Task: estimate the r2SCAN + spin-orbit coupling result for holes in CuCdAlS3 (space group Cm) (remark: The undoped crystal's own electrons and holes change the coefficient by 10 μV/K or more up to 10¹⁸ per cm³ at 900 K, and the second set's often at heavier doping and lower temperature too. Those values hang on the gap, and on giving electrons and holes the same relaxation time. r2SCAN usually makes a gap too narrow. HSE06 gives these bands a gap of 1.93 eV).
Answer: absolute Seebeck coefficient S(T = 900 K) at doping level N = 1e+18 cm⁻³ 649 μV K⁻¹, absolute Seebeck coefficient S(T = 900 K) at doping level N = 1e+19 cm⁻³ 516 μV K⁻¹, absolute Seebeck coefficient S(T = 900 K) at doping level N = 1e+20 cm⁻³ 319 μV K⁻¹ and absolute Seebeck coefficient S(T = 900 K) at doping level N = 1e+21 cm⁻³ 127 μV K⁻¹

Task: estimate the r2SCAN result for Sr2LaCu2GaO7 (space group Ima2) (T = 600 K).
Answer: 50% quantile of the κL-weighted phonon frequency distribution 62 cm^-1 and 90% quantile of the κL-weighted phonon frequency distribution 429 cm^-1

Task: estimate the r2SCAN result for Y2Cu2O5 (space group Pnma) (T = 600 K).
Answer: third-order anharmonic force in classically sampled thermal configurations as a percent of the harmonic force 26, % of heat-carrying phonon scattering from 4ph processes 8 and percentage of κ_lat carried by phonon coherences 17

Q: What does r2SCAN give for Fr2CaH4 (space group I4/mmm)?
A: The average second-order on-site IFC of Fr atoms is 27 N/m, the average second-order on-site IFC of Ca atoms is 89 N/m and the average second-order on-site IFC of H atoms is 30 N/m.

Q: What does r2SCAN+U give for Sr3PbNiO6 (space group R-3c) (T = 600 K)?
A: The lattice contribution to the thermal conductivity is 2.3 W/m-K, the isotopically pure κph is 2.3 W/m-K, the lattice contribution to the thermal conductivity with 100 nm grains is 2.0 W/m-K, the phonon thermal diffusivity Dph is 0.83 mm²/s, the volumetric specific heat at constant volume is 2.82 MJ/(m³ K) and the anharmonic phonon linewidth as a percentage of phonon frequency (weighted by heat capacity) is 5.4.

Q: What does r2SCAN + spin-orbit coupling give for InSiTe3 (space group C2/m) (remark: The undoped crystal's own electrons and holes change the coefficient by 10 μV/K or more up to 10¹⁸ per cm³ at 600 K and up to 10¹⁹ at 900 K, and the second set's often at heavier doping and lower temperature too. Those values, of which some even have their sign reversed, hang on the gap, and on giving electrons and holes the same relaxation time. r2SCAN usually makes a gap too narrow. HSE06 gives these bands a gap of 0.91 eV)?
A: The undoped thermopower at 600 K with ∇T along the direction of best electrical conduction is -38 μV K⁻¹, the undoped thermopower at 900 K with ∇T along the direction of best electrical conduction is -109 μV K⁻¹, the S (undoped, second-best conducting axis, 600 K) is 224 μV K⁻¹, the S (undoped, second-best conducting axis, 900 K) is 62 μV K⁻¹, the undoped Seebeck coefficient along the third-best conducting direction at 600 K is -392 μV K⁻¹ and the undoped Seebeck coefficient along the third-best conducting direction at 900 K is -276 μV K⁻¹.

Q: What does r2SCAN + spin-orbit coupling give for holes in Ag3ZrF7 (space group Cm) (remark: The holes are so heavy that they may hop rather than move in bands, which the calculation assumes)?
A: The absolute Seebeck coefficient S(T = 600 K) at doping level N = 1e+18 cm⁻³ is 842 μV K⁻¹, the absolute Seebeck coefficient S(T = 600 K) at doping level N = 1e+19 cm⁻³ is 643 μV K⁻¹, the absolute Seebeck coefficient S(T = 600 K) at doping level N = 1e+20 cm⁻³ is 445 μV K⁻¹ and the absolute Seebeck coefficient S(T = 600 K) at doping level N = 1e+21 cm⁻³ is 245 μV K⁻¹.

Q: What does r2SCAN and HSE06 give for GdCuS2 (space group P2_1/c)?
A: The strongest IR peak position is 190 cm^-1, the maximum IR mode intensity is 406 km/mol, the total infrared absorption intensity is 1495 km/mol and the largest ωLO among the polar modes is 326 cm^-1.

Task: estimate the r2SCAN result for LaAg2Si2 (space group I4/mmm).
Answer: high-frequency edge of the phonon DOS 430 cm^-1, ⟨ωph⟩ 168 cm^-1, Debye temperature from the mean phonon frequency 323 K, largest phonon DOS gap 116 cm^-1, zero-point energy 31.3 meV/atom and cv at 298 K 0.283 J g⁻¹ K⁻¹

Task: estimate the r2SCAN+rVV10 result for Sr3CaSb2S (space group Immm) (remark: without LO-TO splitting).
Answer: ω_max(Γ) 394 cm^-1

Task: estimate the r2SCAN result for La3BiO7 (space group Cmcm).
Answer: energy above hull (E_hull) 0.0 meV/atom, E_coh 6.02 eV/atom, crystal density 6.96 g cm⁻³ and heat of formation with spin-orbit effects included -2.887 eV/atom

Task: estimate the r2SCAN result for La3FeAlS7 (space group P63).
Answer: calculated band gap 0.78 eV

Q: What does r2SCAN give for Cu2ZnSiS4 (space group Pmn2_1) (T = 600 K)?
A: The third-order anharmonic force in classically sampled thermal configurations as a percent of the harmonic force is 28, the % of heat-carrying phonon scattering from 4ph processes is 22 and the percentage of κ_lat carried by phonon coherences is 7.

Task: estimate the r2SCAN+rVV10 result for H3PO4 (space group P2_1/c).
Answer: high-frequency edge of the phonon DOS 3530 cm^-1, highest LO phonon frequency at Γ 3530 cm^-1, ⟨ωph⟩ 924 cm^-1, Debye temperature from the mean phonon frequency 1772 K, largest phonon DOS gap 1350 cm^-1 and zero-point energy 171.8 meV/atom

Task: estimate the r2SCAN+rVV10 result for AgAl5Te8 (space group P-42m) (remark: without LO-TO splitting).
Answer: ω_max(Γ) 366 cm^-1

Task: estimate the r2SCAN+rVV10 and r2SCAN result for Sb3AsS6 (space group Pmc2_1).
Answer: maximum longitudinal piezoelectric coefficient e33* 0.69 C/m2, hydrostatic d coefficient magnitude 5.4 pC/N, maximum longitudinal piezoelectric voltage coefficient 52.0 mV m/N, (k_t²)_max 0.8 %, maximum e31,f 1.02 C/m2 and maximum energy harvesting figure of merit 1.5 GPa

Task: estimate the r2SCAN + spin-orbit coupling result for AgCu(BF4)2 (space group P-3m1) (remark: The undoped crystal's own electrons and holes change the coefficient by 10 μV/K or more up to 10¹⁹ per cm³ at 600 K and up to 10²⁰ at 900 K, and the second set's often at heavier doping and lower temperature too. Those values, of which some even have their sign reversed, hang on the gap, and on giving electrons and holes the same relaxation time. r2SCAN usually makes a gap too narrow. HSE06 gives these bands a gap of 3.28 eV; The holes are so heavy that they may hop rather than move in bands, which the calculation assumes).
Answer: S (undoped, τ ∝ 1/DOS, 900 K) -550 μV K⁻¹

Q: What does r2SCAN give for Sr3Ge2O7 (space group I4/mmm) (T = 600 K)?
A: The 50% quantile of the κL-weighted phonon frequency distribution is 79 cm^-1 and the 90% quantile of the κL-weighted phonon frequency distribution is 348 cm^-1.

Task: estimate the r2SCAN result for BaBe2(BO3)2 (space group Fddd) (T = 600 K).
Answer: lattice contribution to the thermal conductivity 2.7 W/m-K, isotopically pure κph 2.7 W/m-K, lattice contribution to the thermal conductivity with 100 nm grains 2.5 W/m-K, phonon thermal diffusivity Dph 0.86 mm²/s, volumetric specific heat at constant volume 3.11 MJ/(m³ K) and anharmonic phonon linewidth as a percentage of phonon frequency (weighted by heat capacity) 4.7

Q: What does r2SCAN and r2SCAN+rVV10 give for AgIn5S8 (space group P-42m)?
A: The high-frequency dielectric constant is 5.89, the ionic permittivity is 4.14, the index of refraction is 2.43, the Δn is 0.001, the reflectance R (hν < Eg) is 0.173 and the electronic polarizability is 52.0 Å³ per formula unit.

Q: What does HSE06 + spin-orbit coupling give for electron transport in Bi2OS2 (space group Cmc2_1)?
A: The max. power factor/τ (Seebeck magnitude ≥ 100 μV/K, T = 300 K) is 2.6 ×10¹⁰ W/(m K² s) and the max. power factor/τ (Seebeck magnitude ≥ 100 μV/K, T = 600 K) is 6.8 ×10¹⁰ W/(m K² s).

Task: estimate the r2SCAN result for Ca2MgAsN (space group P4/mmm) (remark: has imaginary modes; without LO-TO splitting).
Answer: ω_max(Γ) 545 cm^-1

Task: estimate the r2SCAN+rVV10 and r2SCAN result for K2Hg3Ge2S8 (space group C2).
Answer: k²_max (thickness-shear mode) 1.3 %, maximum e31,f 0.10 C/m2 and maximum energy harvesting figure of merit 0.12 GPa

Task: estimate the r2SCAN and r2SCAN+rVV10 result for ordered WSe0.5S1.5 (space group Pm).
Answer: static dielectric constant 11.0

Q: What does HSE06 + spin-orbit coupling give for holes in Ag3AsO4 (space group P-43n)?
A: The max. power factor/τ (T = 300 K) is 17 ×10¹⁰ W/(m K² s), the max. power factor/τ (T = 600 K) is 31 ×10¹⁰ W/(m K² s) and the max. power factor/τ (T = 900 K) is 35 ×10¹⁰ W/(m K² s).

Task: estimate the r2SCAN + spin-orbit coupling result for electron transport in BaAlSiH (space group P3m1) (remark: The undoped crystal's own electrons and holes change the coefficient by 10 μV/K or more up to 10¹⁸ per cm³ at 900 K, and the second set's often at heavier doping and lower temperature too. Those values hang on the gap, and on giving electrons and holes the same relaxation time. r2SCAN usually makes a gap too narrow. HSE06 gives these bands a gap of 1.18 eV).
Answer: absolute Seebeck coefficient S(T = 900 K) at doping level N = 1e+18 cm⁻³ -531 μV K⁻¹, absolute Seebeck coefficient S(T = 900 K) at doping level N = 1e+19 cm⁻³ -474 μV K⁻¹, absolute Seebeck coefficient S(T = 900 K) at doping level N = 1e+20 cm⁻³ -280 μV K⁻¹ and absolute Seebeck coefficient S(T = 900 K) at doping level N = 1e+21 cm⁻³ -106 μV K⁻¹

Q: What does r2SCAN give for γ-P3N5 (space group Imm2) (T = 300 K)?
A: The lattice thermal conductivity κL of an individual 100 nm crystallite along the a axis is 96 W/m-K, the b-axis lattice thermal conductivity of a single 100 nm grain is 16 W/m-K and the single-grain lattice thermal conductivity κl (c axis, 100 nm grain) is 14 W/m-K.

Q: What does r2SCAN+U+rVV10 give for vivianite-type Co3(PO4)2·8H2O?
A: The V/N is 7.9 Å³ per atom.

Q: What does r2SCAN give for Ca3SbBO3 (space group P6_3/mmc) (remark: without LO-TO splitting)?
A: The ω_max(Γ) is 1274 cm^-1.

Task: estimate the r2SCAN result for Ba2CaBi2CuF14 (space group C2/c) (remark: has imaginary modes).
Answer: softest phonon mode frequency (negative if unstable) -24 cm^-1, high-frequency edge of the phonon DOS 500 cm^-1 and highest LO phonon frequency at Γ 500 cm^-1

Task: estimate the r2SCAN result for Ag3SbS4 (space group Pmn21).
Answer: cv at 298 K 0.325 J g⁻¹ K⁻¹

Q: What does r2SCAN give for Ca3GeN3 (space group R-3) (T = 300 K)?
A: The lattice contribution to the thermal conductivity is 6.9 W/m-K, the isotopically pure κph is 7.0 W/m-K, the lattice contribution to the thermal conductivity with 100 nm grains is 4.4 W/m-K, the phonon thermal diffusivity Dph is 3.3 mm²/s, the volumetric specific heat at constant volume is 2.09 MJ/(m³ K) and the anharmonic phonon linewidth as a percentage of phonon frequency (weighted by heat capacity) is 1.6.